Calculated properties

## YSbO2F2 in P-4m2, No. 115
DFT-PBEsol results
remark: without LO-TO splitting
top zone-centre optical mode: 472 1/cm